Computed values

r²SCAN run on Y6CoBi2 (P-62m, #189) finished: ρ = 6.63 g/cc, energy relative to competing phases = 17 meV atom⁻¹, atomization energy per atom = 4.33 eV per atom, density of states at the Fermi energy = 0.54 per eV per atom